First-principles data

| formula | symmetry | functional | G [GPa] | elastic modulus (E) [GPa] |
|---|---|---|---|---|
| Mo3Nb6Ti | No. 12 | r2SCAN meta-GGA | 41 | 115 |
| LaMgPd | No. 189 | r2SCAN meta-GGA | 22 | 58 |
| InO6SbZn2 | No. 146 | r²SCAN+rVV10 | 75 | 199 |
| Bi5Ca8Te | No. 82 | r²SCAN+rVV10 | 21 | 53 |
| O15Pb5TiZr4 | No. 8 | r2SCAN meta-GGA | 53 | 140 |
| In3AsP2 | Cc | r²SCAN+rVV10 | 32 | 83 |
| CaGePt3 | No. 99 | r2SCAN meta-GGA | 53 | 141 |
| BaMg12 | No. 139 | r²SCAN+rVV10 | 25 | 61 |